{"formula": "trirutile zinc tantalate", "case": "tungsten incorporated on the tantalum sublattice (W_Ta)", "xc": "HSE06", "(+/0) level relative to the valence band maximum [eV]": 3.11, "(+/0) level's depth below the conduction band minimum [eV]": 1.36, "(0/-) level relative to the valence band maximum [eV]": 3.60, "(0/-) level's depth below the conduction band minimum [eV]": 0.87, "(-/2-) level relative to the valence band maximum [eV]": 3.91, "(-/2-) level's depth below the conduction band minimum [eV]": 0.56}
{"formula": "Ni4P16W(001) slab", "sg": "C2/c, monoclinic", "case": "outermost layer P, subsurface P and NiP", "xc": "r2SCAN", "surface energy per unit area [J m-2]": 0.9}
{"formula": "Fe0.75Ti0.25Pt3", "sg": "Pm-3m", "case": "random alloy", "xc": "r2SCAN", "⟨dNN(Fe–Pt)⟩ [Å]": 2.75, "⟨dNN(Ti–Pt)⟩ [Å]": 2.75}
{"formula": "AsGePZn", "sg": "Cc, monoclinic", "case": "phosphorus-site vacancy (V_P)", "xc": "r2SCAN with HSE06 band edges", "(+/0) level relative to the valence band maximum [eV]": 0.53, "(+/0) level's depth below the conduction band minimum [eV]": 1.08, "(0/-) level relative to the valence band maximum [eV]": 0.81, "(0/-) level's depth below the conduction band minimum [eV]": 0.80, "(-/3-) level relative to the valence band maximum [eV]": 1.47, "(-/3-) level's depth below the conduction band minimum [eV]": 0.13}